Computed values

LAK ΔSCF on r2SCAN geometries predicts that a Ga atom (neighbours O at 1.81, 1.83, 1.86 and 1.88 Å; nearest metal In at 2.91 Å) in a-InGaZnO4 (cooling rate 3 K/ps) (quenched structure 2, no defects) (remark: not checked against measurements; a learned potential made the glass) has a core-level Ga 2p binding-energy shift (relative to its element's mean in the defect-free film) of -0.24 eV.